Relaxed structures from a DFT study of an adlayer of ZrCp on Al-terminated D023-ZrAl3(110)

They can include metastable forms and reference structures, such as a clean host or a free molecule. Learned potentials proposed many of the starting structures, and made any amorphous part.

A slab (Al110C50H50Zr40), relaxed in rev-vdW-DF2 with the first 80 atoms held:
250
Lattice="16.5987 0 0 -7.5872 14.7631 0 0 0 27.5" pbc="T T F"
Al 8.299 0 6
Al 15.389 0.738 6
Al 5.881 1.476 6
Al 12.971 2.215 6
Al 3.462 2.953 6
Al 10.552 3.691 6
Al 1.044 4.429 6
Al 8.134 5.167 6
Al -1.375 5.905 6
Al 5.715 6.643 6
Al -3.794 7.382 6
Al 3.296 8.12 6
Al 10.386 8.858 6
Al 0.878 9.596 6
Al 7.968 10.334 6
Al -1.541 11.072 6
Al 5.549 11.81 6
Al -3.959 12.549 6
Al 3.131 13.287 6
Al -6.378 14.025 6
Al 3.546 0.37 7.417
Zr 10.692 1.2 7.417
Zr 1.07 1.753 7.417
Al 8.216 2.583 7.417
Al -1.292 3.323 7.417
Zr 5.854 4.153 7.417
Zr 12.831 4.705 7.417
Al 3.379 5.535 7.417
Al 10.47 6.275 7.417
Zr 1.017 7.105 7.417
Zr 7.994 7.658 7.417
Al -1.458 8.488 7.417
Al 5.633 9.228 7.417
Zr -3.82 10.058 7.417
Zr 3.157 10.611 7.417
Al 10.303 11.441 7.417
Al 0.796 12.181 7.417
Zr 7.942 13.011 7.417
Zr -1.68 13.563 7.417
Al 5.466 14.393 7.417
Al 8.299 0 8.834
Al 15.389 0.738 8.834
Al 5.881 1.476 8.834
Al 12.971 2.215 8.834
Al 3.462 2.953 8.834
Al 10.552 3.691 8.834
Al 1.044 4.429 8.834
Al 8.134 5.167 8.834
Al -1.375 5.905 8.834
Al 5.715 6.643 8.834
Al -3.794 7.382 8.834
Al 3.296 8.12 8.834
Al 10.386 8.858 8.834
Al 0.878 9.596 8.834
Al 7.968 10.334 8.834
Al -1.541 11.072 8.834
Al 5.549 11.81 8.834
Al -3.959 12.549 8.834
Al 3.131 13.287 8.834
Al -6.378 14.025 8.834
Zr 3.488 0.276 10.25
Al 10.634 1.106 10.25
Al 1.127 1.846 10.25
Zr 8.273 2.676 10.25
Zr -1.349 3.229 10.25
Al 5.797 4.059 10.25
Al 12.889 4.799 10.25
Zr 3.436 5.629 10.25
Zr 10.413 6.182 10.25
Al 0.96 7.012 10.25
Al 8.051 7.752 10.25
Zr -1.401 8.582 10.25
Zr 5.576 9.134 10.25
Al -3.877 9.964 10.25
Al 3.214 10.704 10.25
Zr 10.36 11.534 10.25
Zr 0.738 12.087 10.25
Al 7.885 12.917 10.25
Al -1.623 13.657 10.25
Zr 5.523 14.487 10.25
Al 5.874 1.467 11.618
Al 3.461 2.941 11.602
Al 1.042 4.429 11.612
Al -1.368 5.898 11.602
Al -3.789 7.385 11.608
Al 5.555 11.809 11.597
Al 3.122 13.289 11.603
Al 0.71 14.758 11.62
Al 15.387 0.725 11.689
Al 12.956 2.213 11.705
Al 10.537 3.686 11.719
Al 8.134 5.146 11.71
Al 5.696 6.645 11.72
Al 3.293 8.111 11.707
Al 10.394 8.854 11.674
Al 0.881 9.588 11.71
Al 7.963 10.333 11.678
Al -1.551 11.068 11.693
Al -3.979 12.54 11.732
Al -6.382 14.001 11.729
Zr 1.062 1.738 13.028
Zr 12.809 4.709 13.046
Al 3.401 5.569 13.03
Zr 7.982 7.622 13.045
Zr 3.176 10.598 13.032
Al 5.485 14.459 13.043
Zr 10.648 1.172 13.105
Al 8.223 2.611 13.059
Zr 5.838 4.141 13.09
Zr 1.011 7.062 13.109
Al -1.41 8.538 13.054
Zr -3.831 10.022 13.108
Al 10.312 11.465 13.145
Zr 7.903 12.979 13.112
Zr -1.692 13.54 13.054
Al -1.319 3.301 13.307
Al 0.798 12.149 13.313
Al 3.515 0.33 13.353
Al 10.45 6.25 13.383
Al 5.618 9.181 13.364
Al 5.921 1.512 14.31
Al 3.461 2.999 14.277
Al 1.031 4.435 14.306
Al -1.402 5.941 14.275
Al -3.722 7.399 14.299
Al 5.523 11.838 14.274
Al 3.193 13.302 14.283
Al 0.713 14.761 14.319
Al 15.32 0.785 14.477
Al 12.995 2.203 14.532
Al 10.471 8.907 14.503
Al 7.982 10.398 14.502
Al -1.456 11.003 14.476
Al 10.496 3.708 14.594
Al 8.111 5.121 14.602
Al 3.335 8.102 14.592
Al 0.897 9.626 14.563
Al -4.012 12.593 14.594
Al -6.362 13.995 14.589
Al 5.702 6.644 14.666
H 1.161 2.145 15.833
Zr 3.213 5.55 15.807
Zr 5.539 14.429 15.843
Zr 8.328 2.408 15.877
Zr -1.345 8.512 15.863
Zr 8.239 7.913 15.979
Zr 10.384 11.543 16.038
H -1.506 13.972 16.026
H 2.905 11.091 16.273
H 14.176 3.778 16.49
H 12.045 5.405 16.487
C 0.897 1.679 16.776
H 4.764 9.211 16.843
H 0.144 12.019 16.816
Zr 11.438 2.289 16.899
Zr -2.916 11.239 16.869
C -1.633 13.359 16.914
Zr 8.546 14.406 16.928
Zr 1.69 8.285 16.979
H 2.601 0.288 17.099
H 9.086 5.1 17.109
H 6.449 5.589 17.142
C 2.896 10.428 17.136
H 4.857 11.534 17.118
C 13.388 3.779 17.242
C 12.253 4.64 17.233
H 2.837 2.71 17.335
H -0.952 2.776 17.329
H -2.171 5.7 17.259
C 3.878 9.436 17.436
C -0.737 12.35 17.36
C 5.041 12.549 17.437
H 0.433 14.42 17.414
C 1.688 0.733 17.485
C 8.613 5.988 17.525
C -1.957 6.721 17.533
H 12.631 7.699 17.488
H 5.84 1.28 17.569
C -0.196 2.047 17.594
C 2.967 3.753 17.58
C 7.213 6.238 17.558
H 3 13.444 17.561
C 8.01 0.712 17.653
C 6.874 1.56 17.749
H 5.167 3.884 17.657
H 0.874 4.517 17.717
C -2.894 7.771 17.651
C 4.079 13.557 17.66
C 4.215 4.375 17.808
C 1.942 4.712 17.767
C 6.326 13.037 17.788
H -3.434 14.256 17.85
C -0.673 7.192 17.926
H 7.187 12.38 17.862
C -2.646 13.513 17.888
C 9.159 1.47 18.045
C -2.176 8.968 18.027
C 12.359 -0.001 18.057
C 3.997 5.721 18.147
C 2.574 5.97 18.087
H 0.159 6.52 18.132
H 10.389 9.094 18.06
C 10.323 10.168 18.134
H 8.134 10.599 18.063
C 9.156 10.959 18.133
C 7.323 2.831 18.22
C 9.276 7.076 18.15
C 7.014 7.485 18.206
C 1.957 10.448 18.193
C -5.142 11.031 18.199
C 9.546 12.342 18.185
C 6.192 14.403 18.195
H 10.345 7.138 18.34
C -0.789 8.574 18.263
H 1.124 11.131 18.281
C -5.629 12.368 18.309
H 10.089 0.996 18.383
C 8.703 2.765 18.448
C 13.313 2.974 18.406
C 11.491 4.36 18.388
H 4.763 6.436 18.407
H 6.07 7.995 18.376
H 6.726 3.7 18.465
H -5.024 13.246 18.453
C 8.274 7.991 18.583
H -2.623 9.771 18.644
H -4.184 10.692 18.64
C -1.203 11.892 18.62
H 11.926 0.765 18.719
H 14.025 2.213 18.697
H 10.598 4.894 18.69
H 2.086 6.77 18.681
C 3.529 8.861 18.683
H 8.898 13.118 18.665
H 14.467 0.182 18.841
C 1.096 0.555 18.765
C -0.069 1.353 18.828
H -0.085 9.157 18.846
H 9.291 3.543 18.911
C -2.391 12.599 18.944
C 12.126 3.313 19.109
C 2.332 9.461 19.146
H 4.067 8.085 19.217
H 8.437 8.892 19.162
H -0.748 11.132 19.25
H -6.129 14.682 19.569
H -0.71 1.453 19.702
H -2.974 12.484 19.856
H 11.794 2.892 20.057
H 1.839 9.246 20.092

A slab (Al110C55H55Zr41), relaxed in rev-vdW-DF2 with the first 80 atoms held:
261
Lattice="16.5987 0 0 -7.5872 14.7631 0 0 0 27.5" pbc="T T F"
Al 8.299 0 6
Al 15.389 0.738 6
Al 5.881 1.476 6
Al 12.971 2.215 6
Al 3.462 2.953 6
Al 10.552 3.691 6
Al 1.044 4.429 6
Al 8.134 5.167 6
Al -1.375 5.905 6
Al 5.715 6.643 6
Al -3.794 7.382 6
Al 3.296 8.12 6
Al 10.386 8.858 6
Al 0.878 9.596 6
Al 7.968 10.334 6
Al -1.541 11.072 6
Al 5.549 11.81 6
Al -3.959 12.549 6
Al 3.131 13.287 6
Al -6.378 14.025 6
Al 3.546 0.37 7.417
Zr 10.692 1.2 7.417
Zr 1.07 1.753 7.417
Al 8.216 2.583 7.417
Al -1.292 3.323 7.417
Zr 5.854 4.153 7.417
Zr 12.831 4.705 7.417
Al 3.379 5.535 7.417
Al 10.47 6.275 7.417
Zr 1.017 7.105 7.417
Zr 7.994 7.658 7.417
Al -1.458 8.488 7.417
Al 5.633 9.228 7.417
Zr -3.82 10.058 7.417
Zr 3.157 10.611 7.417
Al 10.303 11.441 7.417
Al 0.796 12.181 7.417
Zr 7.942 13.011 7.417
Zr -1.68 13.563 7.417
Al 5.466 14.393 7.417
Al 8.299 0 8.834
Al 15.389 0.738 8.834
Al 5.881 1.476 8.834
Al 12.971 2.215 8.834
Al 3.462 2.953 8.834
Al 10.552 3.691 8.834
Al 1.044 4.429 8.834
Al 8.134 5.167 8.834
Al -1.375 5.905 8.834
Al 5.715 6.643 8.834
Al -3.794 7.382 8.834
Al 3.296 8.12 8.834
Al 10.386 8.858 8.834
Al 0.878 9.596 8.834
Al 7.968 10.334 8.834
Al -1.541 11.072 8.834
Al 5.549 11.81 8.834
Al -3.959 12.549 8.834
Al 3.131 13.287 8.834
Al -6.378 14.025 8.834
Zr 3.488 0.276 10.25
Al 10.634 1.106 10.25
Al 1.127 1.846 10.25
Zr 8.273 2.676 10.25
Zr -1.349 3.229 10.25
Al 5.797 4.059 10.25
Al 12.889 4.799 10.25
Zr 3.436 5.629 10.25
Zr 10.413 6.182 10.25
Al 0.96 7.012 10.25
Al 8.051 7.752 10.25
Zr -1.401 8.582 10.25
Zr 5.576 9.134 10.25
Al -3.877 9.964 10.25
Al 3.214 10.704 10.25
Zr 10.36 11.534 10.25
Zr 0.738 12.087 10.25
Al 7.885 12.917 10.25
Al -1.623 13.657 10.25
Zr 5.523 14.487 10.25
Al 8.294 0 11.598
Al 5.888 1.476 11.625
Al 1.046 4.429 11.632
Al 10.396 8.872 11.597
Al 7.973 10.33 11.63
Al 5.56 11.815 11.572
Al 3.145 13.288 11.605
Al 15.364 0.773 11.737
Al 12.953 2.229 11.668
Al 3.461 2.928 11.671
Al 10.533 3.688 11.721
Al 8.127 5.164 11.681
Al -1.374 5.913 11.655
Al 5.695 6.662 11.741
Al -3.786 7.393 11.677
Al 3.308 8.114 11.72
Al 0.895 9.592 11.716
Al -1.546 11.085 11.704
Al -6.352 14.031 11.72
Al -3.983 12.569 11.776
Zr 5.867 4.143 13.044
Zr 8.022 7.648 13.046
Al 0.797 12.138 13.04
Zr 7.943 13.037 12.987
Zr 10.713 1.212 13.063
Zr 1.075 1.773 13.076
Al -1.337 3.323 13.069
Zr 12.808 4.707 13.082
Al 3.378 5.548 13.131
Al 10.473 6.234 13.056
Zr 1.029 7.122 13.122
Al -1.435 8.509 13.068
Zr -3.784 10.077 13.111
Zr 3.196 10.611 13.103
Zr -1.663 13.563 13.102
Al 3.498 0.27 13.345
Al 8.256 2.613 13.287
Al 5.597 9.099 13.336
Al 5.493 14.419 13.265
Al 10.328 11.479 13.409
Al 5.611 11.772 14.244
Al 5.849 1.471 14.337
Al 0.868 4.434 14.335
Al 10.416 8.779 14.27
Al 3.143 13.275 14.287
Al 0.716 14.734 14.266
Al 3.451 2.964 14.44
Al -1.431 5.963 14.397
Al 7.964 10.237 14.363
Al 13.008 2.14 14.477
Al 8.162 5.174 14.519
Al -3.736 7.452 14.461
Al -1.487 11.147 14.604
Al -6.406 13.982 14.583
Al 15.471 0.766 14.745
Al 10.516 3.61 14.746
Al 3.359 8.081 14.671
Al 1.078 9.62 14.722
Al 5.739 6.583 14.752
Al -3.963 12.518 14.88
Zr 0.961 12.318 15.827
Zr -1.58 3.398 15.931
Zr 10.539 6.285 15.862
Zr -1.282 8.643 15.868
Zr 2.91 5.504 16.037
Zr 7.855 12.592 15.987
H 7.802 2.543 16.215
Zr 5.675 4.01 16.203
H 5.277 14.424 16.276
Zr 1.405 2.453 16.416
H 3.216 0.143 16.488
H 12.789 5.333 16.471
H 4.599 9.804 16.452
H 0.015 6.108 16.737
H 9.293 9.149 16.727
H 8.43 0.608 16.824
H 7.994 5.053 16.775
H 7.153 9.106 16.76
H 12.064 2.708 16.862
H -7.089 14.54 16.895
H 4.817 11.859 16.974
C 5.878 13.821 16.958
H 3.246 14.21 17.092
C 7.593 2.905 17.248
C 13.244 4.609 17.156
C 9.675 8.224 17.158
H -3.639 10.04 17.178
C 1.013 14.367 17.201
C 2.614 0.556 17.317
C 12.926 3.228 17.295
C 0.911 5.956 17.337
H 7.886 6.907 17.256
C 5.022 9.345 17.344
C 5.663 12.458 17.296
Zr -5.604 12.929 17.333
C 2.298 13.766 17.377
H 15.07 0.48 17.535
Zr 5.105 6.83 17.507
C 8.937 7.06 17.479
H 11.81 8.723 17.476
C 6.376 8.946 17.504
H -1.423 11.376 17.493
C 1.196 0.342 17.577
C 7.629 4.368 17.571
H 1.673 8.018 17.616
C 11.002 8.037 17.646
C -2.739 9.599 17.596
C 7.044 14.257 17.636
C 1.43 4.655 17.719
C -1.53 10.32 17.71
Zr 9.733 3.591 17.842
C 1.773 6.952 17.793
C 0.043 13.527 17.831
H 0.663 3.839 17.854
C -2.185 4.864 17.917
H -1.03 13.709 17.878
H 6.15 1.341 18.032
C 6.44 2.39 17.992
H -1.684 5.817 17.998
H -3.209 7.447 18.031
C -2.501 8.263 18.012
C 13.9 2.642 18.145
C 2.115 12.556 18.104
C 3.043 1.562 18.23
C 9.812 6.148 18.176
C -0.523 9.422 18.163
C 6.696 12.054 18.185
H 4.048 1.956 18.268
C 6.416 4.73 18.346
C 11.078 6.802 18.304
C -1.135 8.159 18.363
H 0.513 9.668 18.372
H 2.903 11.87 18.41
C 0.735 12.423 18.393
C 7.544 13.175 18.407
H 13.88 1.62 18.506
C -1.777 3.649 18.528
C 2.62 4.907 18.479
C 2.858 6.306 18.468
C 4.331 9.048 18.541
C 0.786 1.254 18.591
H 6.794 11.075 18.644
C 5.823 3.436 18.681
H 3.274 9.228 18.726
H -5.057 10.082 18.741
H 11.949 6.366 18.789
H -0.637 7.284 18.766
C 6.523 8.416 18.82
H 11.39 1.155 18.896
H 9.402 5.435 18.92
H -3.01 11.844 18.928
C 1.94 1.963 19.006
H 3.237 4.186 18.995
C -5.126 11.122 19.028
H 0.284 11.626 18.973
H -0.195 1.29 19.055
H 6.464 5.513 19.132
C -4.053 12.043 19.143
H 8.358 13.234 19.113
H -0.957 3.535 19.233
H 3.544 6.793 19.182
H 8.724 0.943 19.274
C 10.743 1.915 19.33
H 7.45 8.065 19.269
H 5.011 3.317 19.397
C 9.34 1.796 19.541
C 5.253 8.465 19.459
H 9.304 11.279 19.529
C 10.278 11.755 19.458
C -4.587 13.257 19.64
H 1.947 2.718 19.789
C -5.98 13.081 19.84
H -4.03 14.169 19.838
C 11.158 3.18 19.854
H 12.173 3.57 19.864
C 8.89 2.983 20.178
H -6.65 13.838 20.24
C 10.015 3.82 20.388
H 7.864 3.209 20.453
H 5.042 8.175 20.487
H 10.006 4.793 20.878

A slab (Al110C55H55Zr41), relaxed in rev-vdW-DF2 with the first 80 atoms held:
261
Lattice="16.5987 0 0 -7.5872 14.7631 0 0 0 27.5" pbc="T T F"
Al 8.299 0 6
Al 15.389 0.738 6
Al 5.881 1.476 6
Al 12.971 2.215 6
Al 3.462 2.953 6
Al 10.552 3.691 6
Al 1.044 4.429 6
Al 8.134 5.167 6
Al -1.375 5.905 6
Al 5.715 6.643 6
Al -3.794 7.382 6
Al 3.296 8.12 6
Al 10.386 8.858 6
Al 0.878 9.596 6
Al 7.968 10.334 6
Al -1.541 11.072 6
Al 5.549 11.81 6
Al -3.959 12.549 6
Al 3.131 13.287 6
Al -6.378 14.025 6
Al 3.546 0.37 7.417
Zr 10.692 1.2 7.417
Zr 1.07 1.753 7.417
Al 8.216 2.583 7.417
Al -1.292 3.323 7.417
Zr 5.854 4.153 7.417
Zr 12.831 4.705 7.417
Al 3.379 5.535 7.417
Al 10.47 6.275 7.417
Zr 1.017 7.105 7.417
Zr 7.994 7.658 7.417
Al -1.458 8.488 7.417
Al 5.633 9.228 7.417
Zr -3.82 10.058 7.417
Zr 3.157 10.611 7.417
Al 10.303 11.441 7.417
Al 0.796 12.181 7.417
Zr 7.942 13.011 7.417
Zr -1.68 13.563 7.417
Al 5.466 14.393 7.417
Al 8.299 0 8.834
Al 15.389 0.738 8.834
Al 5.881 1.476 8.834
Al 12.971 2.215 8.834
Al 3.462 2.953 8.834
Al 10.552 3.691 8.834
Al 1.044 4.429 8.834
Al 8.134 5.167 8.834
Al -1.375 5.905 8.834
Al 5.715 6.643 8.834
Al -3.794 7.382 8.834
Al 3.296 8.12 8.834
Al 10.386 8.858 8.834
Al 0.878 9.596 8.834
Al 7.968 10.334 8.834
Al -1.541 11.072 8.834
Al 5.549 11.81 8.834
Al -3.959 12.549 8.834
Al 3.131 13.287 8.834
Al -6.378 14.025 8.834
Zr 3.488 0.276 10.25
Al 10.634 1.106 10.25
Al 1.127 1.846 10.25
Zr 8.273 2.676 10.25
Zr -1.349 3.229 10.25
Al 5.797 4.059 10.25
Al 12.889 4.799 10.25
Zr 3.436 5.629 10.25
Zr 10.413 6.182 10.25
Al 0.96 7.012 10.25
Al 8.051 7.752 10.25
Zr -1.401 8.582 10.25
Zr 5.576 9.134 10.25
Al -3.877 9.964 10.25
Al 3.214 10.704 10.25
Zr 10.36 11.534 10.25
Zr 0.738 12.087 10.25
Al 7.885 12.917 10.25
Al -1.623 13.657 10.25
Zr 5.523 14.487 10.25
Al 5.87 1.488 11.621
Al 1.033 4.429 11.614
Al 10.401 8.854 11.628
Al 5.568 11.807 11.601
Al 3.135 13.268 11.608
Al 0.694 14.759 11.592
Al 15.353 0.762 11.727
Al 12.944 2.224 11.676
Al 3.457 2.939 11.657
Al 10.521 3.685 11.733
Al 8.146 5.167 11.721
Al -1.378 5.918 11.684
Al 5.714 6.677 11.729
Al -3.78 7.381 11.693
Al 3.3 8.127 11.678
Al 0.874 9.582 11.701
Al 7.965 10.331 11.698
Al -1.549 11.065 11.699
Al -3.956 12.55 11.679
Al -6.347 14.061 11.714
Zr 10.682 1.166 13.04
Zr 5.853 4.167 13.03
Al 3.374 5.543 13.033
Al 0.739 12.095 13.047
Zr 7.965 13.013 13.003
Zr 1.02 1.796 13.109
Al -1.357 3.344 13.092
Zr 12.786 4.701 13.104
Zr 1.038 7.12 13.076
Zr 8.008 7.658 13.093
Zr -3.791 10.062 13.092
Zr 3.145 10.586 13.089
Al 10.348 11.493 13.114
Zr -1.698 13.552 13.08
Al 3.526 0.399 13.244
Al 10.466 6.252 13.191
Al -1.415 8.535 13.176
Al 8.211 2.588 13.258
Al 5.639 9.151 13.346
Al 5.483 14.362 13.324
Al 5.841 1.448 14.329
Al 0.944 4.445 14.308
Al 10.402 8.881 14.332
Al 5.501 11.711 14.298
Al 3.089 13.241 14.297
Al 0.687 14.684 14.257
Al 3.439 2.974 14.443
Al 12.956 2.11 14.466
Al -1.358 5.961 14.454
Al -3.745 7.447 14.504
Al 3.361 8.124 14.545
Al 8.044 10.38 14.528
Al -4.002 12.634 14.515
Al 15.322 0.758 14.637
Al 8.203 5.164 14.599
Al -6.325 14.156 14.559
Al 0.935 9.565 14.699
Al -1.565 11.146 14.675
Al 10.413 3.365 14.81
Al 5.785 6.607 14.762
H 12.563 4.524 15.719
Zr 3.271 5.562 15.803
Zr 0.887 12.239 15.829
Zr -1.557 3.292 15.941
Zr 10.255 11.819 15.983
Zr 7.363 12.923 16.019
Zr 5.735 3.854 16.11
Zr 10.857 5.826 16.073
Zr -1.446 8.677 16.093
H 7.798 2.393 16.243
H 0.776 6.974 16.37
H 11.757 9.334 16.708
H -3.237 11.423 16.727
H 4.973 14.624 16.684
H 8.14 0.446 16.837
C 12.937 4.403 16.786
H 4.942 9.7 16.811
H 2.268 2.737 16.872
H 7.38 8.616 16.902
H 9.703 8.62 16.886
Zr 0.19 0.315 16.997
H -2.334 6.165 17.007
C 1.552 6.545 17.002
H 3.047 14.268 17.029
H 7.756 4.789 17.059
H 12.292 2.281 17.221
H 0.919 4.44 17.206
H 8.108 6.561 17.242
C -5.066 10.251 17.24
C -4.225 11.396 17.18
C 0.822 14.23 17.213
C 7.413 2.61 17.273
C -2.557 5.147 17.289
H 4.637 11.994 17.316
C 2.157 13.741 17.35
C 5.63 14.003 17.292
C 13.012 3.086 17.372
C 9.996 7.7 17.377
C 1.579 5.239 17.53
H 3.373 0.442 17.562
H 5.885 0.959 17.598
C 1.882 2.075 17.644
C 9.145 6.592 17.551
C 2.633 7.279 17.647
H 2.627 8.368 17.598
C 5.47 12.624 17.608
C 6.171 1.996 17.749
C 6.655 8.577 17.712
C 5.363 9.175 17.669
C 7.421 4.016 17.8
Zr 5.043 6.674 17.797
C -0.057 13.316 17.873
C 6.863 14.453 17.875
H 14.717 0.755 17.968
C 2.477 0.851 18.024
Zr 9.538 3.182 17.954
C 11.239 7.405 18.026
C -4.794 12.398 17.992
H -1.135 13.42 17.977
H 12.114 8.032 18.059
H 0.827 9.469 18.078
C 10.443 10.553 18.112
H -1.378 11.096 18.092
C 2.096 12.532 18.094
C -1.873 4.365 18.241
C -0.207 9.167 18.204
C -1.351 10.023 18.219
H -4.341 13.361 18.174
C 14.098 3.082 18.292
C 9.87 5.578 18.281
C 6.622 12.204 18.322
C 6.103 4.236 18.445
H 9.627 9.905 18.415
H 2.936 11.913 18.396
C 0.748 12.28 18.42
C 0.729 2.279 18.45
C 5.453 2.941 18.483
H 0.11 3.163 18.47
C 2.637 5.143 18.473
C -0.662 7.844 18.456
C -2.482 9.226 18.492
C 7.468 13.334 18.531
C 11.154 6.133 18.596
H -0.039 6.964 18.559
C -2.061 7.889 18.633
H -3.482 9.605 18.649
C -5.991 11.885 18.553
H 6.819 11.193 18.672
C 3.094 6.492 18.843
H -1.048 4.713 18.861
H -2.692 7.05 18.906
C 4.756 8.989 18.937
H 11.317 0.786 18.96
H 14.328 2.298 19.009
H 4.502 2.741 18.976
H 9.279 4.952 18.999
C 6.824 8.008 19.008
H 0.403 11.448 19.022
C 1.697 0.291 19.072
H 2.835 4.248 19.061
H 11.947 5.621 19.136
H 3.76 9.319 19.226
H 8.31 13.371 19.214
C 0.611 1.168 19.329
H 5.959 4.961 19.277
H 9.955 12.377 19.263
H 8.655 0.454 19.354
C 10.634 1.514 19.394
H 7.71 7.493 19.372
C 9.24 1.325 19.627
H -5.673 14.153 19.632
C 5.645 8.263 19.76
C 10.992 2.79 19.932
H 11.988 3.225 19.936
H 3.007 6.853 19.88
H -0.148 1.036 20.099
C 8.742 2.477 20.283
C 9.824 3.369 20.489
H 7.705 2.651 20.563
H 5.459 7.955 20.787
H 9.772 4.333 20.992
